DFT results

gas-phase reaction InMe2(SiMe3) → InMe2 + SiMe3; PBE0-D3(BJ); In-Si distance to the leaving ligand in the reactant: 2.593 Å; total Wiberg-Mayer bond order to the leaving ligand: 0.88; relaxed force constant of the bond that breaks: 113 N/m; Bader charge on the leaving ligand in the reactant: -0.08 e; electronic dissociation energy to unrelaxed fragments: 255 kJ/mol
the gas-phase reaction InH2(SiH3) → InH2 + SiH3; PBE0-D3(BJ); In-Si distance to the leaving ligand in the reactant: 2.576 Å; total Wiberg-Mayer bond order to the leaving ligand: 0.97; relaxed force constant of the bond that breaks: 119 N/m; Bader charge on the leaving ligand in the reactant: -0.15 e; electronic dissociation energy to unrelaxed fragments: 268 kJ/mol